At the r2SCAN+rVV10 level, Bi2Hg4TaO4F4 (space group P-1) shows a modulus of rigidity (G) of 18 GPa and a Young modulus of 49 GPa.